Simulation summary

| compound | case | theory | result |
|---|---|---|---|
| the second intermediate in the aqueous cleavage of the Si-N bond of SiH(NH2)2-NHSiH3 (a cluster model of hydrogen-rich nitride or polysilazane) by OH⁻ | 3 further explicit waters, etchant at 1 mol/L, associative path; at this point: adduct | B3LYP-D4/C-PCM | interatomic distance r(Si-N) for the bond to the departing group 2.201 Å; d(Si–O) of the new bond 1.733 Å; angle between the newly bound group and the leaving group at the reaction center 173 ° |
| second TS of Si-N bond scission by the NH2O⁻ ion in aqueous solution (Si(NH2)3-NH2 cluster model of silicon nitride) | 3 further explicit waters, etchant at 1 mol/L, associative path; at this point: H transfer | B3LYP-D4/C-PCM | interatomic distance r(Si-N) for the bond to the departing group 1.918 Å; abs(ν_imag) 994 cm⁻¹ |
| first TS of Si-N bond scission by the OH⁻ ion in aqueous solution (Si(NH2)2(OH)-N(SiH3)2 cluster model of silicon nitride) | 3 further explicit waters, etchant at 1 mol/L, associative path; at this point: Si-O forms | B3LYP-D4/C-PCM | interatomic distance r(Si-N) for the bond to the departing group 1.779 Å; abs(ν_imag) 153 cm⁻¹; bond-forming Si–O distance 2.458 Å; angle between the incoming and leaving groups at the reaction center 175 ° |
| fourth transition state in the aqueous cleavage of the Si-N bond of Si(NH2)3-N(SiH3)2 (a cluster model of silicon nitride) by water (helped by H2PO4⁻) | 3 further explicit waters, etchant at 1 mol/L, associative path; at this point: Si-N breaks | B3LYP-D4/C-PCM | interatomic distance r(Si-N) for the bond to the departing group 2.384 Å; abs(ν_imag) 134 cm⁻¹ |
| the product complex of the gas-phase reaction Hf(N(CH3)2)3Cp + SiH(NH2)3 → HfH(N(CH3)2)2Cp + Si(NH2)3(N(CH3)2) | singlet; second reactant: a molecular model of a hydride on nitride; surface modeled: silicon nitride | ωB97X-D3(BJ) | separation of the silicon and nitrogen atoms between which the reaction forms a bond 1.81 Å; Mayer bond order for the silicon–nitrogen bond established in the course of the reaction 0.86 |
| third transition state in the aqueous cleavage of the Si-N bond of SiF3-N(SiH3)2 (a cluster model of silicon nitride) by HF2⁻ with NH4⁺ | 3 further explicit waters, etchant at 1 mol/L, its parts already together, associative path; at this point: 2 H transfers | B3LYP-D4/C-PCM | interatomic distance r(Si-N) for the bond to the departing group 1.874 Å; abs(ν_imag) 471 cm⁻¹ |
| intermediate in the aqueous cleavage of the Si-N bond of Si(OH)3-N(SiH3)2 (a cluster model of silicon nitride) by NH2O⁻ | 3 further explicit waters, etchant at 1 mol/L, associative path; at this point: adduct | B3LYP-D4/C-PCM | interatomic distance r(Si-N) for the bond to the departing group 1.760 Å |
| second TS of Si-N bond scission by the OH⁻ ion in aqueous solution (SiH(OH)2-NHSiH3 cluster model of silicon nitride) | 3 further explicit waters, etchant at 1 mol/L, associative path; at this point: H transfer | B3LYP-D4/C-PCM | interatomic distance r(Si-N) for the bond to the departing group 1.926 Å; abs(ν_imag) 1072 cm⁻¹ |
| transition state 1 of the aqueous reaction in which water, aided by H3PO4, splits the Si–N bond of the Si nitride model cluster Si(OH)2F-NHSiH3 | 3 further explicit waters, etchant at 1 mol/L, associative path; at this point: Si-O forms | B3LYP-D4/C-PCM | interatomic distance r(Si-N) for the bond to the departing group 1.702 Å; abs(ν_imag) 122 cm⁻¹; bond-forming Si–O distance 2.383 Å; angle between the incoming and leaving groups at the reaction center 81 ° |
| the third transition state in the aqueous cleavage of the Si-N bond of Si(NH2)2-NH in the ring Si(NH2)2NH(SiH2NH)2 (a cluster model of silicon nitride) by F⁻ | 3 further explicit waters, etchant at 1 mol/L, associative path; at this point: Si-N breaks | B3LYP-D4/C-PCM | interatomic distance r(Si-N) for the bond to the departing group 2.223 Å; abs(ν_imag) 102 cm⁻¹ |
| first Si-N cleavage intermediate (silicon nitride cluster model Si(NH2)3-N(SiH3)2, etchant H2SO4, aqueous) | 3 further explicit waters, etchant at 1 mol/L, its parts already together, associative path; at this point: adduct | B3LYP-D4/C-PCM | interatomic distance r(Si-N) for the bond to the departing group 1.734 Å; d(Si–O) of the new bond 1.838 Å; angle between the newly bound group and the leaving group at the reaction center 92 ° |
| the first intermediate in the aqueous cleavage of the Si-N bond of Si(NHSiH3)2(OH)-NHSiH3 (a cluster model of silicon nitride) by HF2⁻ | 3 further explicit waters, etchant at 1 mol/L, associative path; at this point: adduct | B3LYP-D4/C-PCM | interatomic distance r(Si-N) for the bond to the departing group 1.742 Å; d(Si–F) of the new bond 1.783 Å; angle between the newly bound group and the leaving group at the reaction center 88 ° |